Calculated properties

With r²SCAN, we obtain for a (021)-oriented monoclinic CsUVO6 surface in P2_1/c, #14 (half a layer of O termination above Cs, from the bulk band edges) an electron affinity of 3.93 eV.